cubic perovskite KYbF3 in Pm-3m by HLE17 (remark: 4f levels left out) → 50th-percentile optical transition energy 18.95 eV